Simulation summary

trigonal ordered PbCd0.5Hg0.5Se2 (P3m1) / DFT-PBEsol / atomic volume: 32.8 Å^3/atom
orthorhombic Ga5 P3 Se3 (Pmm2) / PET-MAD-S 1.6 (machine-learned potential) / atomic volume: 22.4 Å^3/atom